DFT results

GeZrO4 in Cmmm, (010) surface, 13.4 Å film by DFT (r2SCAN) => electron affinity 5.90 eV
TaSbO5 in Pm, #6, point defect Sn_{Sb}, 1 in 4 by DFT (PBE) (remark: doubtful) => net spin moment of the cell 0.249 μB, largest spin moment on one atom 0.031 μB
Cs4ZnCl6 in Im-3m, #229, point defect Br_{Cl}, 1 in 18 by DFT (PBEsol) => computed widest gap near the Fermi level 3.448 eV, computed gap between filled and empty levels 3.448 eV
monoclinic Li2CO3(001), 5.8 Å film by DFT (PBE) => electron affinity 1.02 eV